[rev-vdW-DF2] MoSeTe in P-3m1, neutral selenium-site vacancy (V(Se)), biaxially strained by +1.2% in the (0001) plane (ordered-cell indices), supercell of 24 atoms, chemical potentials of the pure elements: energy of formation = 3.39 eV
[GGA-PBEsol] ordered Sc0.5Al0.5N in R-3m, neutral antisite nitrogen on the aluminum sublattice (N(Al)), 28-atom supercell, referenced to the pure elements: energy of formation = 8.26 eV
[GGA-PBE] ordered In0.25Ga0.25Al0.5N in Cm, neutral nitrogen-site vacancy (V(N)) (site 8 of 8), 32-atom supercell, referenced to the pure elements: energy of formation = 2.88 eV
[r²SCAN+rVV10] L10 NiFe, neutral antisite nickel on the iron sublattice (Ni(Fe)), 32-atom supercell, Fe-rich conditions (remark: doubtful: it includes the strain energy of another functional's geometry): energy of formation = 0.21 eV
[GGA-PBE] cristobalite-type boron arsenate, neutral arsenic-site vacancy (V(As)), 30-atom supercell, referenced to the pure elements (remark: doubtful: it includes the strain energy of another functional's geometry): energy of formation = 7.30 eV
[SevenNet-l3i5 (machine-learned potential)] ordered Sn0.5Si0.5O2 in P2_1, neutral oxygen-site vacancy (V(O)) (site 3 of 4), 24-atom supercell, referenced to the pure elements: energy of formation = 3.38 eV
[GGA-PBEsol] MgZn2Te3 in P-4m2, neutral tellurium-site vacancy (V(Te)) (site 1 of 4), 24-atom supercell, referenced to the pure elements: energy of formation = 2.85 eV
[r²SCAN+rVV10] Ru2B3 in P6_3/mmc, neutral interstitial hydrogen atom (H(i)), 40-atom supercell, Ru-rich conditions (remark: doubtful: it includes the strain energy of another functional's geometry): energy of formation = 1.24 eV
[MACE-MPA-0 (machine-learned potential)] CoNiSi4 in P4/mmm, neutral cobalt-site vacancy (V(Co)), 24-atom supercell at -2% equibiaxial strain parallel to (001), pure elements as reservoirs: energy of formation = 2.80 eV
[GGA-PBEsol] ordered CdS0.4Se0.2Te0.4 in Cm, neutral interstitial lithium atom (Li(i)), 30-atom supercell, referenced to the pure elements: energy of formation = -0.46 eV
[GGA-PBEsol] Zn6S5Se in Cm, neutral Se-on-S antisite (site 2 of 5), 24-atom cell, from the pure elements (remark: doubtful: it includes the strain energy of another functional's geometry): energy of formation = 0.24 eV
[optB86b-vdW] ordered In0.5Ga0.5S0.5Se0.5, neutral selenium-site vacancy (V(Se)) in a sheet, 36-atom supercell, referenced to the pure elements (remark: doubtful: it includes the strain energy of another functional's geometry): energy of formation = 2.76 eV
[GGA-PBEsol] Sr3AsCl3 in Pm-3m, neutral chlorine-site vacancy (V(Cl)), 28-atom supercell, referenced to the pure elements: energy of formation = 4.55 eV
[GGA-PBE] elpasolite Cs2NaYF6 in Fm-3m, neutral Na interstitial, 30-atom cell, from the pure elements: energy of formation = 3.08 eV
[GGA-PBEsol] W4S3O5, neutral sulfur-site vacancy (V(S)) (site 1 of 2) in a sheet, 36-atom supercell, referenced to the pure elements: energy of formation = 2.66 eV
[SevenNet-l3i5 (machine-learned potential)] ZnS in I-4m2, neutral Zn vacancy, under -1.2% of biaxial strain in the (001) plane, 32-atom cell, S-rich: energy of formation = 2.06 eV